Q: What does r2SCAN+rVV10 give for the reaction HfCl4 → HfCl3* + Cl* at a full inhibitor layer of aniline (bound by aniline → C6H6N* + ½ H2; 3.7 per nm²) on clean copper (110) surface (simulation cell cross-section 1.08 nm²) (remark: not checked against measurements; the inhibitors move aside, over an unknown barrier)?
A: The reaction energy (from the separated reactants to the adsorbed products) is -0.59 eV.

Q: What does transition-state theory on HSE06-D3(BJ)//r2SCAN+rVV10 give for tetrakis(dimethylamido)hafnium adsorbed on a full inhibitor layer of 3-hexyne (bound by hexyne + H* → C6H11*; 2.8 per nm²) on wurtzite CoO(0001) with 5.7 bridging OH per nm² (a model of cobalt's native oxide) (1.40 nm² cell, gas at 10 Pa) (remark: not checked against measurements; with estimated vibrations)?
A: The log10 of the equilibrium fractional coverage by the intact molecule, ignoring reactions (250 °C) is -10.3.

Q: What does transition-state theory on r2SCAN+rVV10 give for the reaction Ru(C6H6)(chd) → C12H13Ru* + H* (by C-H scission, on the surface's metal atoms; Ru(C6H6)(chd) = (benzene)(1,3-cyclohexadiene)ruthenium) on bare TaN(100) (cubic, distorted) (10 Pa gas pressure, 1.54 nm² cell) (remark: this method missed its lab check on sticking probabilities; a higher saddle may lie on the way; a lower path may exist; a structure isn't fully relaxed; the ideal slab's distortion is peculiar to this cell)?
A: The log10 of the reverse rate constant in s⁻¹ (250 °C) is 7.0 and the log10 of the reaction probability per collision (250 °C) is 0.0.

Task: estimate the r2SCAN+rVV10 result for the reaction [C4H9S]* + HfCl4 → Cl* + [C4H9S]HfCl3 at a full inhibitor layer of butanethiol (bound by BuSH → C4H9S* + ½ H2; 7.0 per nm²), less one molecule per cell, on clean rhodium (111) surface (simulation cell cross-section 0.99 nm²) (remark: not checked against measurements; a higher saddle may lie on the way; from a constrained structure, not a true saddle; r2SCAN+rVV10's magnetism here may be an artefact; the reference layer relaxed to a lower form).
Answer: transition-state energy (relative to the separated reactants) 2.24 eV and activation barrier (from the adsorbed state) 2.62 eV

Task: estimate the optB88-vdW//r2SCAN+rVV10 result for MoO2Cl2 adsorbed on a full inhibitor layer of aniline (bound by aniline → C6H6N* + H*; 4.5 per nm²), less one molecule per cell, on bare C54-TiSi2(001) (1.57 nm² cell) (remark: not checked against measurements; a ligand has nearly transferred in the adsorbed state; includes a rearrangement of the surface; the slab has a lower form).
Answer: molecular adsorption energy (negative if bound) -2.45 eV

Task: estimate the transition-state theory on optB88-vdW//r2SCAN+rVV10 result for bis(ethylcyclopentadienyl)ruthenium adsorbed on a full inhibitor layer of (dimethylamino)trimethylsilane (bound by SiMe3(NMe2) + H* → SiC3H9* + C2H7N; 3.3 per nm²) on Si0.5Ge0.5(100), with OH on each dimer's Si and H on its Ge, on alternate sides of the row (1.22 nm² cell) (remark: not checked against measurements; one random arrangement of the alloy; with estimated vibrations).
Answer: log10 of the rate constant of molecular desorption in s⁻¹ (150 °C) 10.6, log10 of the rate constant of molecular desorption in s⁻¹ (250 °C) 12.1 and log10 of the rate constant of molecular desorption in s⁻¹ (350 °C) 13.0

Q: What does rev-vdW-DF2//r2SCAN+rVV10 give for the reaction [C4H9S]* + InMe3 → Me* + [C4H9S]InMe2 (InMe3 = trimethylindium) at a full inhibitor layer of butanethiol (bound by BuSH → C4H9S* + ½ H2; 5.6 per nm²), less one molecule per cell, on TiN (100), bare (simulation cell cross-section 1.78 nm²) (remark: not checked against measurements; from a constrained structure, not a true saddle; the products lie above the transition state; the reference layer relaxed to a lower form; the top may be a constrained point on the way into the layer)?
A: The transition-state energy (relative to the separated reactants) is 0.21 eV.

Q: What does transition-state theory on rev-vdW-DF2//r2SCAN+rVV10 give for dicarbonyl(cyclopentadienyl)cobalt adsorbed on a full inhibitor layer of (dimethylamino)trimethylsilane (bound by SiMe3(NMe2) + H* → SiC3H9* + C2H7N; 2.8 per nm²), less one molecule per cell, on amorphous SiO2 with 4.1 OH/nm² (simulation cell cross-section 1.45 nm²) (remark: not checked against measurements; one patch of a glass that a learned potential made; the slab has a lower form; with estimated vibrations)?
A: The Arrhenius activation energy of molecular desorption (250 °C) is 0.47 eV, the log10 of the rate constant of molecular desorption in s⁻¹ (150 °C) is 11.5 and the log10 of the rate constant of molecular desorption in s⁻¹ (250 °C) is 12.6.